Within LAK on r²SCAN geometries, an O atom (bonded to 3 In and 1 Zn; 3.48 Å from the defect) at interstitial H (charge -1; as a hydroxyl; nearest metals Zn at 2.3 Å, Ga at 2.3 Å, In at 2.6 Å, Ga at 2.7 Å and Ga at 3.2 Å) in amorphous InGaZnO4 (remark: such values missed their lab check; a learned potential made the glass; it may ionize in a larger cell; metals trap two of the electrons, and in HSE06 such forms are almost never as stable as charge +1; includes a lasting rearrangement of the glass; the sign means little, as η is near 1) is found to have a ¹⁷O quadrupolar coupling constant C_Q of 2.52 MHz.